First-principles data

Within rVV10, OsO2Cl2 in I4/mmm, No. 139 is found to have an electronic density of states near the Fermi level (within about 0.2 eV) of 0.798 states/eV per atom, a spin polarization P close to the Fermi level of -8.02 % and a largest on-site spin moment of 0.099 Bohr magnetons.
A slab cut parallel to the (0001) plane of Fe2Co3 (slab thickness ca. 8 Å, Miller indices {111} referred to the underlying cubic lattice) was studied in N12, where its electronic density of states near the Fermi level (within about 0.2 eV) equals 0.924 states/eV per atom, its spin polarization P close to the Fermi level equals -75.50 % and its largest on-site spin moment equals 2.617 Bohr magnetons.
the (100) ZrMo4 surface in I4/m, No. 87 (d_slab = 7.2 Å) was studied in HSE06, where its electronic density of states near the Fermi level (within about 0.2 eV) equals 0.638 states/eV per atom.
Within MGGAC, the (10-10) MgFe2 surface in P63/mmc, No. 194 (d_slab = 4.1 Å) is found to have an electronic density of states near the Fermi level (within about 0.2 eV) of 0.708 states/eV per atom, a spin polarization P close to the Fermi level of -59.63 % and a largest on-site spin moment of 3.057 Bohr magnetons.
Within GAM, the (100) Ti2Ni2Sn surface in P42/mnm, No. 136 (d_slab = 13.5 Å) is found to have an electronic density of states near the Fermi level (within about 0.2 eV) of 0.806 states/eV per atom.
the (010) Ca2Ni surface in Pnma, No. 62 (d_slab = 7.9 Å) was studied in OFR2, where its electronic density of states near the Fermi level (within about 0.2 eV) equals 0.821 states/eV per atom.
SrRuSi3 in I4mm, No. 107 was studied in PBEsol, where its electronic density of states near the Fermi level (within about 0.2 eV) equals 0.464 states/eV per atom, its Hill shear modulus equals 38.29 GPa, its E_VRH equals 102.7 GPa, its c11 equals 124.7 GPa, its c12 equals 95.47 GPa and its c13 equals 88.42 GPa.
the (11-20) BaRhCu2 surface in R3m, No. 160 (d_slab = 4.3 Å) was studied in r2SCAN, where its electronic density of states near the Fermi level (within about 0.2 eV) equals 0.565 states/eV per atom.
the (110) NbPtSi surface in Pnma, No. 62 (d_slab = 9.8 Å) was studied in optB88-vdW, where its electronic density of states near the Fermi level (within about 0.2 eV) equals 0.731 states/eV per atom.
Within optB88-vdW, IrPt3 in P4/nmm is found to have an electronic density of states near the Fermi level (within about 0.2 eV) of 1.431 states/eV per atom.
Within r2SCAN, the (101) Ta3Mo2Rh surface in P4/mmm, No. 123 (d_slab = 9.1 Å) is found to have an electronic density of states near the Fermi level (within about 0.2 eV) of 0.791 states/eV per atom.
Within HSEsol, a 2D form of TiSn2TaS8 in P2/m, No. 10 (3 layers thick) is found to have an electronic density of states near the Fermi level (within about 0.2 eV) of 0.124 states/eV per atom.